HSE06 gives a regular As-As bond with added N near the interface of Al2O3 on As-terminated In0.5Ga0.5As(001) (top interface Al2O3/In0.5Ga0.5As(001) with As termination, no. 1, 1.2 Å on the In0.5Ga0.5As side) (remark: one site in one model; includes a wider rearrangement of the stack; this method missed its lab check) a +1/-1 trap level above the In0.5Ga0.5As valence band edge of 0.19 eV. HISS predicts that Ga_As near the interface of pseudomorphic In0.5Ga0.5As on InP(001) (1.0 Å deep in In0.5Ga0.5As from interface 1, site coordinated by 1 Ga and 3 In) (remark: one site in one model; one charge is only metastable; the same calculation in HSE06 missed its lab check) has a -1/-2 trap level above the In0.5Ga0.5As valence band edge of 1.02 eV. HSE06 gives an As vacancy near the interface of pseudomorphic In0.5Al0.5As on In0.5Ga0.5As(001) (3.7 Å deep in In0.5Ga0.5As from interface 1, site coordinated by 2 Ga and 2 In) (remark: one site in one model; a metastable level; this method missed its lab check) a +3/+2 trap level above the In0.5Ga0.5As valence band edge of 0.00 eV, a depth of the (+3/+2) level below the In0.5Ga0.5As conduction band minimum of 0.51 eV, a +3/+2 trap level above the In0.5Al0.5As valence band edge of 0.22 eV and a depth of the (+3/+2) level below the In0.5Al0.5As conduction band minimum of 1.11 eV.